{"formula": "amorphous SiO2 (OH/Si = 1/6, modeled as Si36O75H6)", "case": "reaction Si-O + H2S → Si-SH + H-O of one molecule with one Si-O bond, pre-reaction complex at a representative 1.59 Å Si–O bond, attacked Si coordinated by 4 O, leaving O by 2 Si at 172° to that bond", "xc": "r2SCAN+rVV10", "remark": "the glass is a bond-switching model", "leaving-group distance d(Si–O_lg) at the attacked Si [Å]": 1.60, "internuclear distance r between the attacked silicon and the sulfur of the attacking molecule [Å]": 3.25, "d(S_molecule–H_transferred) [Å]": 1.34, "interatomic distance between the departing O and the migrating H [Å]": 3.20}
{"formula": "amorphous SiOCN with 11% H (modelled as Si40O40N18C10H14)", "case": "reaction Si-O + HCl → Si-Cl + H-O of one molecule with one Si-O bond, at one 1.66 Å bond picked as typical, with the attacked Si bonded to 2 O, 1 N and 1 C, and the leaving O to 2 Si at an angle of 120° to the bond, in the product", "xc": "r2SCAN+rVV10", "remark": "the glass is a bond-switching model", "leaving-group distance d(Si–O_lg) at the attacked Si [Å]": 3.03, "internuclear distance r between the attacked silicon and the chlorine of the attacking molecule [Å]": 2.09, "d(Cl_molecule–H_transferred) [Å]": 2.54, "interatomic distance between the departing O and the migrating H [Å]": 0.96}
{"formula": "MgSiO3 with an amorphous structure", "case": "reaction Si-O + HBr → Si-Br + H-O of one molecule with one Si-O bond, at one 1.64 Å bond picked for a low transition state, with the attacked Si bonded to 4 O, and the leaving O to 1 Si and 2 Mg at angles of 116° and 134° to the bond, with the molecule beside it, before it reacts", "xc": "r2SCAN+rVV10", "remark": "a learned potential made the glass; other bonds change too", "leaving-group distance d(Si–O_lg) at the attacked Si [Å]": 1.63, "internuclear distance r between the attacked silicon and the bromine of the attacking molecule [Å]": 3.34, "d(Br_molecule–H_transferred) [Å]": 1.45, "interatomic distance between the departing O and the migrating H [Å]": 2.63}